First-principles data

Q: What does r2SCAN give for monoclinic Sr5LaAlHf3Ge2O18 (P2_1/m)?
A: The magnetic moment is 0.0 μB per atom.

Q: What does r2SCAN+rVV10 give for the (001) surface of La2CuN3 (Immm)?
A: The surface energy is 1.2 J/m².

Q: What does r2SCAN give for cubic TiW (Pm-3m)?
A: The density is 12.14 g/cm³, the cohesive energy is 6.19 eV/atom and the states at Fermi level is 1.713 per eV per atom.

Task: estimate the r2SCAN+rVV10 result for silver in an interstitial position in monoclinic Hg2ScIn3Sn2S12 (C2/m) (remark: may include the filling of a band).
Answer: binding energy of one added Ag atom 0.06 eV

Task: estimate the r2SCAN+rVV10 result for monoclinic Ag2CdSiTe3Se (Cm).
Answer: density 5.77 g/cm³, energy above competing phases 41 meV/atom and cohesive energy 3.07 eV/atom

Task: estimate the r2SCAN result for Ta3Au2N2 (P63/mmc).
Answer: formation energy -0.7 eV per atom

Q: What does r2SCAN give for the (001) facet of monoclinic WPt3 (C2/m)?
A: The surface energy is 2.4 J/m².

Q: What does r2SCAN give for the (10-11) facet of hexagonal TiP (P6_3/mmc)?
A: The surface energy is 1.6 J/m².

Q: What does TDDFT on the F centre (PBE0, in an embedded cluster) give for α-PbO2-type MgF2?
A: The mean energy of the F centre's absorption band by TDDFT is 5.25 eV, the photon energy of the lowest part of the F centre's band by TDDFT is 5.09 eV and the splitting of the F centre's band by TDDFT is 0.25 eV.

Task: estimate the r2SCAN+rVV10 result for orthorhombic Al2SnS4 (Pccn).
Answer: shear modulus 21 GPa and Young's modulus 51 GPa

Q: What does r2SCAN give for the (321) facet of tetragonal TiAl12 (I4/m)?
A: The adsorption energy of whole N2 in r2SCAN is -0.65 eV.

Q: What does r2SCAN give for Nb6SnSe (Pmma)?
A: The magnetic moment is 0.0 μB per atom.

Task: estimate the r2SCAN result for tetragonal Pt27Cu5 (P4/mmm).
Answer: density 19.64 g/cm³, energy above competing phases -1 meV/atom, cohesive energy 5.50 eV/atom and states at Fermi level 1.06 per eV per atom

Task: estimate the r2SCAN result for the (10-12) facet of trigonal Ba2GaNbO6 (P-3m1).
Answer: surface energy 1.1 J/m²

Q: What does r2SCAN give for the (112) surface of Li2PdAl (P42/mmc)?
A: The surface energy is 1.0 J/m².

Task: estimate the r2SCAN+rVV10 result for tetragonal KPd2InGe (P4/nmm).
Answer: density 6.71 g/cm³, energy above competing phases 76 meV/atom, cohesive energy 3.70 eV/atom and states at Fermi level 0.48 per eV per atom

Q: What does r2SCAN+rVV10 give for Sr5Nb2O10 (P21)?
A: The energy above competing phases is 44 meV/atom.

Task: estimate the r2SCAN+rVV10 result for orthorhombic Lu2HfSnS6 (Fdd2).
Answer: bulk modulus 53 GPa

Q: What does r2SCAN give for the (100) facet of cubic Ca3RuO (Pm-3m)?
A: The surface energy is 0.8 J/m².

Task: estimate the r2SCAN result for tetragonal Ta4Ru2Rh7Pt7 (P4/mmm).
Answer: volume 15 Å³ per atom

Task: estimate the HSE06 result for monoclinic HgCd3Ta4O14 (C2/m).
Answer: magnetic moment 0.0 μB per atom

Task: estimate the HSE06 result for monoclinic CuIn8Ga7Al16O48 (P2) (remark: the magnetic order is undecided).
Answer: magnetic moment 0.0 μB per atom

Task: estimate the r2SCAN+rVV10 result for the (001) facet of orthorhombic Na2Ca9Sn3O4 (Cmmm).
Answer: surface energy 1.0 J/m²

Task: estimate the r2SCAN+rVV10 result for triclinic Rb4MgO3 (P-1).
Answer: formation energy -1.6 eV per atom